When LiZrCoSi [F-43m] (in the unit cell of LiZrIrSi) is calculated with PBEsol, the bulk modulus B is 89 GPa.

When CuIrNiAl [Pmmm] is calculated with HSE06, the bulk modulus B is 209 GPa.

We ran r²SCAN on Sr2AuO2I [R-3m] and found that its bulk modulus B is 49 GPa.

When TaV2C [Cmcm] is calculated with MACE-MPA-0 (machine-learned potential), the bulk modulus B is 219 GPa.

When BaCdO2 [P4/mmm] is calculated with HSE06, the bulk modulus B is 93 GPa.

We ran PET-MAD-S 1.6+D3(BJ) (machine-learned potential) on ordered Hf0.5Ti0.5S1.5Se0.5 [Cm] and found that its bulk modulus B is 39 GPa.

When Ta6W5Co [Immm] is calculated with MACE-MPA-0 (machine-learned potential), the bulk modulus B is 287 GPa.

When Mg2NiCd [Fm-3m] is calculated with HSE12s, the bulk modulus B is 67 GPa.

We ran SevenNet-l3i5 (machine-learned potential) on Ba2MgZnN [P4/mmm] and found that its bulk modulus B is 26 GPa.

When Ca2Cd4Zn3Ga [P-4m2] is calculated with MACE-MPA-0 (machine-learned potential), the bulk modulus B is 41 GPa.

When Sr2InAg4Ga3 [P-4m2] is calculated with PET-OMAD-S (machine-learned potential), the bulk modulus B is 60 GPa.

When NbCu2 [Fd-3m] is calculated with HSE06, the bulk modulus B is 160 GPa.

We ran SevenNet-l3i5 (machine-learned potential) on Y2Se3 [R-3] and found that its bulk modulus B is 41 GPa.

We ran PET-OMat-S (machine-learned potential) on CoIrF6 [P3] and found that its bulk modulus B is 34 GPa.

We ran r²SCAN on OsPd8 [I4/mmm] and found that its bulk modulus B is 197 GPa.

When Ga2Al3As4Sb [Imm2] is calculated with r²SCAN, the bulk modulus B is 70 GPa.

When PtPd [Pmmn] is calculated with EAM (force field), the bulk modulus B is 265 GPa.

We ran PET-OMat-S (machine-learned potential) on Nb3V5Pt [Imm2] and found that its bulk modulus B is 185 GPa.

We ran PBEsol on Y4SiPTeSe [Imma] (C2/m order with 100% unlike pairs) and found that its bulk modulus B is 77 GPa.

When Y3Ru2In [P4/mmm] is calculated with PBEsol, the bulk modulus B is 92 GPa.

When ordered Ga0.625Al0.375Te0.125Se0.875 [P3m1] is calculated with PET-OMat-S+D3(BJ) (machine-learned potential), the bulk modulus B is 30 GPa.

When NaIn3P2Te2 [P-4m2] is calculated with SevenNet-l3i5 (machine-learned potential) (remark: doubtful: the cell is unstable against strain in DFT), the bulk modulus B is 33 GPa.

When LaCoSnN [P4/nmm] is calculated with MACE-MPA-0 (machine-learned potential), the bulk modulus B is 97 GPa.

When Fe2Ni3Cu [P4/mmm] is calculated with EAM (force field), the bulk modulus B is 139 GPa.